DFT results

K3AlGe2Ta4O17 (C2/m) by r2SCAN => atomic volume 11.5 Å³ per atom
Hf3V8Cr (P3m1) by r2SCAN => atomic volume 16.1 Å³ per atom